Simulation summary

compound, symmetry, case, experiment, method, remark, result
CdI2-type HfSe2, -, "free-standing 2D crystal, 4L", -, HSE06@PBE, -, ionization energy 5.87 eV
HfNb3N4, "Imm2, #44", -, -, PET-OMat-S (machine-learned potential), -, bulk elastic modulus 306 GPa
rocksalt TaC, -, -, -, optB88-vdW, -, density of states within about 0.4 eV of the Fermi energy 0.313 states/eV per atom
CsTlSnF6, "P3m1, #156", -, -, HSE06@PBE, -, computed band gap 6.32 eV
Cu2InGaSe4, "I-4, #82", "Hg(Ga) center, 1 in every 4 substituted", -, DFT (PBE), -, ΔE_sub 1.23 eV
VTaC2, "R-3m, #166", "Va(V)⁰ center, 28-atom supercell, referenced to the pure elements", -, PET-OMAD-S (machine-learned potential), -, defect formation enthalpy ΔHf 4.39 eV
TaWMoN3, "Pmn2_1, #31", "Vac(Ta)⁰ center, 24-atom supercell", -, DFT (PBEsol), -, density of states within about 0.4 eV of the Fermi energy 0.339 states/eV per atom
Ga6Se5S, -, free-standing 2D crystal, -, DFT (PBE), doubtful, ionization energy 5.60 eV
SrCa2MgPb2, "Pmn2_1, #31", "(100) facet, 7.6 Å thick film", -, DFT (PBE), -, average nearest-neighbor distance 3.092 Å; slab thickness between the outermost nuclei 6.120 Å; separation of the closest pair of atoms 2.852 Å
Cd2Sn3O8, "C2/m, #12", -, -, DFT (r2SCAN), doubtful, direction-averaged hole mass mh (harmonic mean) 3.054 m0
AgTlTe, "Pnma, #62", "(010) facet, 9.7 Å thick film", -, DFT (LDA), -, electron affinity 3.87 eV
HfSnSi2O8, "I-4, #82", -, -, MACE-MPA-0 (machine-learned potential), -, GH 82.88 GPa; Young's modulus (Voigt–Reuss–Hill average) 220.3 GPa; elastic stiffness coefficient c11 413.3 GPa; elastic stiffness coefficient c12 184.3 GPa; elastic stiffness coefficient c13 139.6 GPa; elastic stiffness coefficient c33 255.4 GPa
PdNiGeSi, "P2_1, #4", -, -, DFT (PBEsol), -, density of states within about 0.2 eV of the Fermi energy 0.300 states/eV per atom
MnFeP2Te6, "R3, #146", -, -, DFT (LDA), doubtful, net magnetization 0.20 Bohr magnetons per atom
In2GeSiO7, "Cm, #8", -, -, DFT (PBE), -, computed band gap 2.24 eV
ordered AgBr0.25Cl0.75, "Pm-3m, #221", -, -, DFT (r2SCAN), -, enthalpy of formation -0.61 eV atom⁻¹
NbSi4C5, "Cm, #8", "B(C) center (next to 4 Si), 1 in every 25 substituted", -, DFT (PBEsol), -, lattice parameter along the a axis 5.442 Å; cell length b 15.98 Å; lattice parameter c 3.121 Å; mean dopant–neighbour distance over the 4 closest atoms 1.956 Å; volume change per atom 1.002 %
VNbO4, "Imm2, #44", -, -, DFT (PBEsol), -, density of states within about 0.4 eV of the Fermi energy 0.308 states/eV per atom; spin polarization P close to the Fermi level 63.94 %; largest on-site spin moment 1.149 μB
GaTeCl, -, "Si(Ga) center in a sheet, 1 in every 12 substituted", -, DFT (LDA), -, net spin magnetization integrated over the cell 1 μB; largest on-site spin moment 0.125 μB
ScInAlN3, P3m1, "neutral Al vacancy, 24-atom cell", -, DFT (LDA), -, mean radial displacement of the defect's first coordination shell (positive outward) 0.142 Å; maximum change in position of a host atom 0.172 Å
ZrTi3Si8, Amm2, "neutral Zr-on-Ti antisite (site 1 of 2), 36-atom cell, from the pure elements", -, revPBE, doubtful: it includes the strain energy of another functional's geometry, defect formation enthalpy ΔHf -0.12 eV
NaNbO3, R3c, -, "NaNbO3 (rhombic, Pbcm): formation enthalpy -1325 kJ/mol (298 K)", DFT (PBEsol), doubtful: it includes the strain energy of another functional's geometry, enthalpy of formation -2.58 eV atom⁻¹
In6AlP2As5, "Cm, #8", "Pb(In) center (site 1 of 6), 8.33% Pb doping", -, DFT (PBEsol), -, lattice parameter along the a axis 18.49 Å; cell length b 4.241 Å; lattice parameter c 10.40 Å; mean dopant–neighbour distance over the 4 closest atoms 2.746 Å; volume change per atom 1.675 %
GaAlPSb, R3m, -, -, MS2, -, density of states within about 0.4 eV of the Fermi energy 0.025 states/eV per atom
Mg2ZnCl6, -, free-standing 2D crystal, -, DFT (PBE), -, electron affinity 3.22 eV
chalcopyrite AgGaS2, -, "(110) facet, 10.0 Å thick film", -, revPBE, -, electron affinity 4.06 eV
C, -, "As substituting for C in a sheet, 1 in 32", -, DFT (PBEsol), -, lattice parameter along the a axis 2.471 Å; thickness t measured between outermost atomic centres 1.622 Å; mean dopant–neighbour distance over the 3 closest atoms 1.893 Å; per-atom area change ΔA/A0 0.946 %
Sb2S3, "R-3m, #166", "free-standing 2D crystal, 1-layer", -, PBE+D3, -, ionization energy 5.68 eV
VCoSi, "I-4m2, #119", "neutral antisite vanadium on the cobalt sublattice, 24-atom supercell, -1% in-plane biaxial strain, (001)-oriented in the ordered crystal's frame", -, DFT (PBEsol), -, mean radial displacement of the defect's first coordination shell (positive outward) 0.044 Å; maximum change in position of a host atom 0.079 Å
GaAlP2, R3m, "neutral P-on-Al antisite, 28-atom cell", -, DFT (PBEsol), -, mean radial displacement of the defect's first coordination shell (positive outward) 0.031 Å; maximum change in position of a host atom 0.073 Å
CdBe3SSe3, "R3m, #160", "Cd(S)⁰ center, 32-atom supercell, referenced to the pure elements", -, DFT (PBEsol), -, defect formation enthalpy ΔHf 4.86 eV
Na3Sc3Ag6AsP5, P3, -, -, hybrid DFT (HSE06), doubtful: it includes the strain energy of another functional's geometry, mixing enthalpy with respect to P-62m NaScAg2As2 and P-62m NaScAg2P2 3.456 meV atom⁻¹